First-principles data

## an O vacancy near the interface of amorphous Al2O3 on amorphous SiO2, 0.9 Å into the amorphous SiO2 from interface 1, total charge 0, reaction: Si-Si + HF → Si-F + H-Si
r2SCAN results
remark: one path at one site in one model; not checked against measurements
initial-state energy relative to the isolated neutral site and gas-phase HF: -0.34 eV
ΔETS vs. neutral site + HF(g): 1.47 eV
ΔEFS vs. neutral site + HF(g): -0.39 eV

## O vacancy near the interface of SiO2 on relaxed Si0.25Ge0.75(001), 0.1 Å into the Si0.25Ge0.75 from interface 1, total charge 0, reaction: Si-Si + HF → Si-F + H-Si
RPBE results
remark: one path at one site in one model; an end point may not be fully relaxed; the path dips below its start; not checked against measurements
initial-state energy relative to the isolated neutral site and gas-phase HF: 0.32 eV